Relaxed structures from a DFT study of these cases:
- cleavage on the (111) plane of Ni3Si (Pm-3m); L12 structure
- the (111) surface of Ni3Si (Pm-3m); L12 structure, cut between atomic planes 2.00 Å apart, with Ni and Si outermost on both sides

They can include metastable forms, forms that only their symmetry keeps from distorting, and reference structures, such as a clean host or a free molecule. Many lattices were held, and may come from another functional. Learned potentials proposed many of the starting structures, and made any amorphous part.

A slab (24 Ni and 8 Si atoms), relaxed in r2SCAN with the first 8 atoms held:
32
Lattice="4.8967 0 0 2.4484 4.2407 0 0 0 26.5" pbc="T T F"
Si 2.448 1.414 12.247
Ni 4.897 1.414 12.247
Ni 3.673 3.534 12.247
Ni 6.121 3.534 12.247
Ni 1.224 0.707 14.246
Ni 3.673 0.707 14.246
Ni 2.448 2.827 14.246
Si 4.897 2.827 14.246
Si 2.448 1.414 6.263
Ni 4.897 1.427 6.271
Ni 3.684 3.527 6.271
Ni 6.109 3.527 6.271
Si 4.897 2.827 8.23
Ni 1.221 0.705 8.253
Ni 3.676 0.705 8.253
Ni 2.448 2.831 8.253
Ni 3.674 2.121 10.244
Ni 6.119 2.121 10.244
Ni 4.897 4.239 10.244
Si 0 0 10.253
Si 0 0 16.24
Ni 2.448 0.002 16.249
Ni 1.226 2.12 16.249
Ni 3.671 2.12 16.249
Ni 4.897 1.41 18.24
Ni 3.669 3.536 18.24
Ni 6.124 3.536 18.24
Si 2.448 1.414 18.264
Ni 1.236 0.713 20.223
Ni 3.661 0.713 20.223
Ni 2.448 2.814 20.223
Si 4.897 2.827 20.231

A slab (24 Ni and 8 Si atoms, net moment 3.3 μB), relaxed in r2SCAN with the first 8 atoms held:
32
Lattice="4.8967 0 0 2.4484 4.2407 0 0 0 26.5" pbc="T T F"
Si 2.448 1.414 12.247
Ni 4.897 1.414 12.247
Ni 3.673 3.534 12.247
Ni 6.121 3.534 12.247
Ni 1.224 0.707 14.246
Ni 3.673 0.707 14.246
Ni 2.448 2.827 14.246
Si 4.897 2.827 14.246
Si 2.446 1.412 6.251
Ni 4.879 1.427 6.272
Ni 3.69 3.54 6.27
Ni 6.116 3.514 6.268
Ni 2.452 2.827 8.247
Si 4.895 2.825 8.229
Ni 1.214 0.708 8.253
Ni 3.668 0.696 8.25
Ni 3.676 2.12 10.242
Ni 6.12 2.123 10.243
Ni 4.895 4.238 10.244
Si 2.447 4.24 10.256
Si 4.896 0 16.236
Ni 3.671 2.121 16.249
Ni 2.448 0.005 16.256
Ni 1.227 2.122 16.251
Ni 4.897 1.403 18.232
Ni 3.666 3.527 18.244
Ni 6.12 3.532 18.25
Si 2.448 1.415 18.265
Ni 1.24 0.732 20.217
Ni 3.665 0.737 20.222
Ni 2.447 2.84 20.232
Si 4.897 2.84 20.24
